## reaction Mo(CH2CHCH2)Cp(CO)2* → Mo(CH2CHCH2)Cp(CO)* + CO* on Mo(110) precovered with 4.6 O per nm², surface cell area 1.75 nm²
harmonic transition-state theory on optB88-vdW//rev-vdW-DF2 results
remark: the same calculation in rev-vdW-DF2 missed its lab check on clean surfaces' barriers; may be too fast, as any rise to the separated fragments isn't counted
log₁₀ of the forward rate constant kf (s⁻¹) at 200 °C: 10.6
log₁₀ of the forward rate constant kf (s⁻¹) at 300 °C: 11.0
log₁₀ of the forward rate constant kf (s⁻¹) at 400 °C: 11.3
log10 of the reactive sticking coefficient at 300 °C, neglecting site blocking by the layer: 0.0

## Pca2₁ Hf₀.₅Zr₀.₅O₂ with 6.25% Sn on the cation sites, zero stress, single Hf₁₅Zr₁₅Sn₂O₆₄ SQS cell, homogeneous polarization switching with polar and spacer layers interchanged
r²SCAN+rVV10 results
remark: not checked against measurements; another path to the same state is lower
ferroelectric switching barrier: 74.2 meV per formula unit

## amorphous In-Zn oxide (In:Zn = 1:2), O atom (bonded to 2 In and 1 Zn; to 3 In and 1 Zn without the defect; 2.98 Å from the defect) at an O vacancy (charge 0; the missing O was bonded to 3 In and 1 Zn; nearest metals In at 1.2 Å, Zn at 2.1 Å, In at 2.3 Å, In at 3.1 Å and In at 3.2 Å)
HSE06 on r²SCAN geometries results
remark: such values missed their lab check; a learned potential made the glass; the structure isn't a minimum in HSE06
NQCC C_Q for ¹⁷O: 5.66 MHz

## R3m InGaZnO₄ with 11.1% of the Ga atoms replaced by Hf (1.4×10²¹ cm⁻³), Ga and Zn on separate crystal planes, periodically arranged neutral dopants, cell fixed to the undoped r2SCAN one, spin-orbit interaction omitted
LAK on r²SCAN geometries results
remark: the same calculation in HSE06 missed its lab check
calculated band-gap change ΔEg for jellium electron doping of the pure host to the same carrier concentration: 0.017 eV
optical band gap widening (undoped host, same electron concentration, jellium background): 1.343 eV
optical mass of the pristine host at the same free-electron density with compensating jellium: 0.465 m0
unscreened plasma frequency of the undoped host with the same number of electrons in a jellium background: 2.01 eV

## Tl₂Pd₃Se₂ (R3̄m, No. 166), r2SCAN-optimized geometry
r²SCAN + SOC results
average carrier speed at the Fermi level: 3.91 ×10⁵ m/s

## rutile germanium oxide (P4₂/mnm, No. 136), Ge-site Hf, charge-neutral
HSE06 (partly with r²SCAN force constants) + T-matrix results
remark: not checked against measurements
resonance frequency for phonon scattering: 2.1 THz

## gaseous PdO2, name: palladium dioxide
ωB97M-V//ωB97X-D3(BJ) results
remark: a ground state's spin is unsure; spin-contaminated; not a one-electron transition, so may not be a spectrum's first strong band
energy change of the anion on relaxation from the neutral geometry: 0.00 eV

## H-terminated Si(100)-(2×1), one H per dimer atom, etch step H2O2(g) → H2O (near the surface, with no covalent bond to it) + O (on the site's own Si and its neighbour Si), with the surface's Si-Si (the named bond) parted (the first reaction of H2O2 near the Si-Si dimer bond of (*Ge)(*Si)(*SiH)SiH; Ge in place of one of the site's Si neighbours), 1.18 nm² surface cell
r²SCAN+rVV10 results
O-O distance at the transition state, a bond that the reaction breaks: 1.72 Å
lower limit of the imaginary vibrational frequency at the transition state: 389 cm^-1

## gaseous ZrCl3I
PBE0-D3(BJ) results
electric dipole moment: 0.31 D
HOMO eigenvalue: -8.41 eV
calculated HOMO/LUMO gap, ΔEH-L: 5.61 eV
ZPE: 11.5 kJ mol⁻¹
standard molar entropy S°_m(298 K): 391 J/(mol K)
harmonic wavenumber of the strongest infrared band: 426 cm^-1

## hydrogen-passivated Si₀.₅Ge₀.₅(100)-2×1 surface (one H on each dimer atom), C atom (in C5H3F6O2; bonded to H and 2 C) of reacted hexafluoroacetylacetone (enol) (turned into C5H3F6O2 (with H from the slab, on Si)), adsorbate coverage of 0.82 per nm²
HSE06 ΔSCF on r²SCAN+rVV10 geometries results
remark: not checked against measurements; one random arrangement of the alloy; other products may be lower
C 1s XPS chemical shift with respect to gaseous hfacH (C bonded to H and 2 C): -2.29 eV

## oxygen vacancy near the a-Al₂O₃/a-InGaZnO₄ interface, interface 1, depth 2.4 Å into a-InGaZnO₄, CN(Ga) = 2, CN(Zn) = 1
HSE06 results
remark: one site in one model
total spin moment in charge state +1: 1 Bohr magnetons
shortest interatomic distance across the vacant site, Ga-Zn, for charge state q = +1: 2.95 Å
largest Hirshfeld atomic magnetic moment, on Ga, in charge state +1: 0.29 Bohr magnetons

## Zr5Sb3S (P63/mcm), r2SCAN structure
r²SCAN + SOC results
(ρ₀λ)_a, constant mean free path: 33.6 ×10⁻¹⁶ Ω m²
ρλ along the c axis at constant λ: 16.4 ×10⁻¹⁶ Ω m²
ρ·λ (constant-MFP model, with ρ taken as 3/Tr σ): 24.9 ×10⁻¹⁶ Ω m²